Computed values

At the r2SCAN level, Ta2Nb5Ru in #55 shows a plasma frequency of 6.36 eV, a rms Fermi velocity of 5.48 ×10⁵ m/s, a resistivity times mean free path of 7.22 ×10⁻¹⁶ Ω m², a lowest plasma frequency of 5.12 eV, a highest plasma frequency of 6.92 eV and a resistivity times mean free path along best axis of 5.94 ×10⁻¹⁶ Ω m².
At the r2SCAN level, VIrAl2 in #123 shows a plasma frequency of 2.77 eV, a rms Fermi velocity of 2.44 ×10⁵ m/s, a resistivity times mean free path of 18.6 ×10⁻¹⁶ Ω m², a lowest plasma frequency of 2.09 eV, a highest plasma frequency of 3.05 eV and a resistivity times mean free path along best axis of 14.3 ×10⁻¹⁶ Ω m².
At the r2SCAN level, NbNi4Al3 in #166 shows a plasma frequency of 3.41 eV, a rms Fermi velocity of 3.05 ×10⁵ m/s, a resistivity times mean free path of 14.0 ×10⁻¹⁶ Ω m², a lowest plasma frequency of 3.26 eV, a highest plasma frequency of 3.69 eV and a resistivity times mean free path along best axis of 11.9 ×10⁻¹⁶ Ω m².
At the r2SCAN level, LaMgRh2Si2 in #164 shows a plasma frequency of 4.62 eV, a rms Fermi velocity of 5.70 ×10⁵ m/s, a resistivity times mean free path of 13.7 ×10⁻¹⁶ Ω m², a lowest plasma frequency of 3.72 eV, a highest plasma frequency of 5.01 eV and a resistivity times mean free path along best axis of 12.4 ×10⁻¹⁶ Ω m².